A neutral Al atom on Si's site in clean Si(001)-(2×1) modelled with a four-dimer supercell (slab model with a 1.18 nm² lateral cell) was studied in r2SCAN+rVV10 (remark: this method missed its lab check; includes a rearrangement of the surface; may include the trapping of the dopant's carrier), where its E_seg(9→2), negative = favourable equals -0.70 eV.

the gas-phase oxidative addition Mo(EtCp)2 + H2O → MoH(EtCp)2(OH) was studied in transition-state theory with Eckart tunneling on r2SCAN-D4//ωB97X-D3(BJ) (remark: the same calculation in ωB97M-V missed its lab check on rates; needs a change of spin, so may be far slower; another path, which needs no crossing of spins, may set the rate; may be far slower at low pressure), where its log10(k∞/cm³ molecule⁻¹ s⁻¹) at 100 °C on the singlet surface equals -19.1, its log10(k∞/cm³ molecule⁻¹ s⁻¹) at 200 °C on the singlet surface equals -18.2, its log10(k∞/cm³ molecule⁻¹ s⁻¹) at 300 °C on the singlet surface equals -17.6 and its log10(k∞/cm³ molecule⁻¹ s⁻¹) at 400 °C on the singlet surface equals -17.1.

Within RPBE//r2SCAN+rVV10, the reaction Al* + F* + Hdmae(g) → Al(dmae)* + HF(g) (dmae = 2-dimethylaminoethoxide) at a top Al atom (originally bonded to 3 F and 3 O) on fluorinated α-Al2O3(0001), with 10.2 F per nm² (in a rebuilt form of the surface, 1.37 nm² cell) (remark: not checked against measurements; the surface has many rebuilt forms, and lower ones may exist) is found to have a ΔE_uptake of the ligand of -1.13 eV.

Within r2SCAN on r2SCAN+rVV10 geometries, a C atom (in C8H19N2Ta; bonded to 3 H and C; one of 5 alike) of the adsorbed product of the step O-H* + O-Ta(NtBu)(NEt2)2* → (O)2Ta(NtBu)(NEt2)* + HNEt2 (earlier: Ta(NtBu)(NEt2)3 binds at O-H and loses NEt2 as HNEt2) on amorphous InGaZnO4 with 6.9 OH groups/nm² (0.86 nm⁻² coverage) (remark: one small patch, and a learned potential made the glass; the surface is metastable, as it has a lower form; the product may have lower forms) is found to have a Bader charge on C in the ground state of 0.00 e, a Bader charge on C in the core-hole state, including the charge of the hole of -1.09 e, an adsorbate's uptake of Bader electrons in response to core ionisation (overstates the charge transfer) of 0.13 and a difference between the highest and lowest initial-state C 1s shifts of like atoms of 0.17 eV.

Within ωB97M-V//ωB97X-D3(BJ), the complex of SiCl(CH3)3 with atomic oxygen that precedes the gas-phase abstraction yielding SiCl(CH2)(CH3)2 and OH (2S+1 = 3) (remark: not checked against measurements) is found to have a relative enthalpy ΔH at 298 K (isolated reactants taken as zero) of -6.6 kJ mol⁻¹.

gaseous SnCl2(NMe2) (name: dichloro(dimethylamido)tin) was studied in G0W0@ωB97X-D3(BJ)//ωB97X-D3(BJ) (remark: not checked against measurements), where its electron binding energy of occupied level 19, numbered downward from the highest with degenerate levels taken together equals 17.5 eV, its electron binding energy of occupied level 20, numbered downward from the highest with degenerate levels taken together equals 21.0 eV, its electron binding energy of occupied level 21, numbered downward from the highest with degenerate levels taken together equals 21.6 eV, its electron binding energy of occupied level 22, numbered downward from the highest with degenerate levels taken together equals 23.8 eV, its electron binding energy of occupied level 23, numbered downward from the highest with degenerate levels taken together equals 23.8 eV and its electron binding energy of occupied level 24, numbered downward from the highest with degenerate levels taken together equals 23.9 eV.

interstitial F near the interface of HfO2/SiO2 on Si(001) (model 2) (0.2 Å into the amorphous SiO2 from interface 3, the second interface of SiO2 with HfO2, bonded to 1 Hf at charge -1) was studied in HSE06 (remark: one site in one model), where its net magnetic moment (spin only) in charge state -1 equals 0.00 Bohr magnetons, its distance from the F atom to its nearest bonded neighbor, Hf, in the -1 charge state equals 1.951 angstrom and its IAO-based partial atomic charge on F at total charge -1 equals -0.51 e.

Within HSE06, a Ge_Y-H_i pair in cubic Y2O3 (lowest-energy structure taken separately for each charge) (remark: its two charges lie on unlike sites or axes; not checked against measurements) is found to have an ε(2+/0) − Ev of 3.29 eV, a dε(+2/0)/dP, referenced to the VBM of 44 meV/GPa and a pressure dependence of the (+2/0) level depth below EC, d(EC − ET)/dP of -15 meV/GPa.

Within HSE06, a vanadium-for-Ga substitution in monoclinic Ga2O3 (charge 0, spin 1, on the Ga site with 6 O at a mean 2.00 Å, about Cs symmetry, nucleus: Ga with 4 O at 1.83 to 1.86 Å, 3.43 Å from the atom with the most spin, mean of 2 alike) is found to have a CQ(⁶⁹Ga) of 15.1 MHz, an asymmetry parameter η of 0.75, a ∫(ρ↑ − ρ↓) dV over the atom's Voronoi cell of 0.001 electrons, an atomic s spin population ρs (PAW sphere) of 0.001 electrons and a spin-up minus spin-down p occupation in the atom's PAW sphere of 0.001 electrons.

An In atom (bonded to 6 O; 2.68 Å from the defect) at interstitial H (charge +1; as a hydroxyl; nearest metals In at 2.7 Å, In at 2.7 Å, In at 2.7 Å, In at 3.2 Å and In at 3.8 Å) in amorphous-phase In2O3 was studied in r2SCAN (remark: not checked against measurements; a learned potential made the glass; the structure isn't a minimum in HSE06; without the cell's charged background, about 0.2 eV higher per unit of positive charge; with the core hole its sign may differ), where its In 1s XPS binding energy shift (initial-state approximation) referenced to the mean of all In sites in the defect-free film equals 0.05 eV and its In 1s binding energy shift in the initial-state approximation, relative to the same atom without the defect equals 0.44 eV.

a restructured form of adsorbate-free β-Si3N4(0001) with 2.0 nm⁻² substitution sites, each 2 N → 3 O (periodic surface cell, 1.50 nm² in area) was studied in r2SCAN+rVV10 (remark: a rebuilt layer, which a real surface needn't reach; the slab may be too thin), where its final mean length of surviving Si–N back bonds at surface Si coordinated by 1 added O equals 1.735 angstrom.

Within rev-vdW-DF2, Rh(CH2CHCH2)(CO)2* + O* → Rh(CH2CHCH2)(CO)* + CO2* on Rh(100) (remark: this method puts whole depositions too far uphill) is found to have a reaction energy for separately adsorbed reactants and products of 0.43 eV.